PET-OMat-S+D3(BJ) (machine-learned potential) gives HfZr2SnS8 in Cm an E_form of -1.37 eV atom⁻¹.

DFT-PBE predicts that a (110)-oriented surface of CsCl-type nickel monoaluminide (4.0-Å-thick slab) (remark: doubtful: it includes the strain energy of another functional's geometry) has a surface energy of 1.80 J m⁻².

r²SCAN+rVV10 gives WSiC2 in P3m1 an electronic density of states near the Fermi level (within about 0.2 eV) of 0.361 states/eV per atom.

DFT-PBEsol gives SrPbHfTiO6 in I-4 (remark: doubtful: it includes the strain energy of another functional's geometry) a mixing energy relative to Sr2HfTiO6 and Pb2HfTiO6 in the I4/m structure of -1.709 meV atom⁻¹.

DFT (LDA) predicts that InGaSeTe in P3m1 has a B0 of 29 GPa.

DFT-PBEsol predicts that the Zn_Ga defect in Sc2InGaO6 in R3 (site fraction 1/4) has a substitution energy of 3.08 eV.

In experiments on BN (cubic, F-43m), the electron affinity is -0.3 eV. DFT (LDA) predicts that a sheet of BN in P-6m2 (3 layers) has an E_vac − E_CBM of 1.76 eV.

SevenNet-l3i5 (machine-learned potential) gives SnHfO3 in R-3 (remark: doubtful: it includes the strain energy of another functional's geometry) an E_form of -2.58 eV atom⁻¹.